Computed values

DFT-HSE06 gives epsilon-TiH2 (r2SCAN-optimized geometry) a specific Sharvin conductance, (001) plane of 0.480 ×10¹⁵ S/m², a specific Sharvin conductance, (100) plane of 0.454 ×10¹⁵ S/m², a specific Sharvin conductance, (110) plane of 0.428 ×10¹⁵ S/m², a specific Sharvin conductance, (101) plane of 0.461 ×10¹⁵ S/m² and a specific Sharvin conductance, (111) plane of 0.450 ×10¹⁵ S/m². PBE0-D3(BJ)//ωB97X-D3(BJ) predicts that the gas-phase dissociation Ru(MeCp)H → RuH + MeCp (remark: not checked against measurements) has a bond dissociation energy D_0 of 3.58 eV.